[PBEsol ΔSCF on r²SCAN+rVV10 geometries] (101) face of alpha-cristobalite SiO2 carrying 4.9 hydroxyls per square nanometre as single silanols, surface O atom (bonded to H and Si, and to Mo of the adsorbate; donating an H bond to O; 0.1 Å below the adsorbate-free surface's top heavy atom) beside the adsorbed product of the step O-MoCl4* + MeOH → O-MoCl3(OMe)* + HCl (earlier: MoCl5 binds at O-H and loses Cl as HCl), surface concentration Γ = 0.61 nm⁻² (remark: its lab check passed, but had no case like this; the product may have lower forms): core-level O 1s binding energy (from the vacuum level of the adsorbate-free surface, calibrated to one measured line) = 538.92 eV, core-level O 1s binding-energy shift (relative to the substrate's own line) = 0.98 eV
[HSE06 ΔSCF on r²SCAN+rVV10 geometries] bare monoclinic HfO2(-111), surface O atom (bonded to 3 Hf, and to Hf of the adsorbate; 0.4 Å below the adsorbate-free surface's top heavy atom) beside intact adsorbed Hf(NEtMe)4, coverage 0.76 per nm² (remark: its lab check passed, but had no case like this): core-level O 1s binding energy (from the vacuum level of the adsorbate-free surface, calibrated to one measured line) = 535.25 eV, core-level O 1s binding-energy shift (relative to the substrate's own line) = -0.24 eV
[PBEsol ΔSCF on r²SCAN+rVV10 geometries] bare α-Al2O3(0001), O atom (bonded to H and O, and to Al of the surface) of intact adsorbed H2O2, coverage 0.73 per nm² (remark: less sure, as electrons probably drifted into a level that the hole pulls down): core-level O 1s binding energy (from the vacuum level of the adsorbate-free surface, calibrated to one measured line) = 540.69 eV, core-level O 1s binding-energy shift (relative to the substrate's own line) = 5.23 eV